* HfC in Fm-3m, F trapped at a vacancy of C, F next to 6 Hf: DFT (r2SCAN) minimum F-Hf distance 2.46 Å, distance from F to the nearest ideal C lattice site (vacant) 0.00 Å